Simulation summary

Formula	Symmetry	System	Functional	Remark	Result
TaFeCo₂ intermetallic	P4/mmm	-	r2SCAN meta-GGA	-	volume 13.0 Å³ per atom
zirconium telluride Zr₁₉Te₂₀	Pm	-	r2SCAN meta-GGA	-	formation energy -1.01 eV per atom
Sc6Os6Ga17	Fm-3m	-	r2SCAN meta-GGA	-	shear modulus 69 GPa; Young's modulus 173 GPa
strontium lanthanum copper oxide SrLaCuO₄	I4mm	-	r2SCAN meta-GGA	-	volume 13.1 Å³ per atom
YBe₂ intermetallic	P6/mmm	-	r2SCAN+rVV10	-	bulk modulus 78 GPa
Na₂NdHSiO₄	I4/mcm	-	r2SCAN meta-GGA	-	shear modulus 53 GPa; Young's modulus 132 GPa
copper iridium telluride CuIrTe₄	R3̄	no spin	r2SCAN+rVV10	-	volume 23.3 Å³ per atom
Li₃₁MnO₈SCl₁₅	P4mm	-	r2SCAN meta-GGA	the magnetic order is undecided	largest atomic moment 3.93 μB; magnetisation 0.08 T; lead of parallel spins over the best other order 0.0 meV per magnetic atom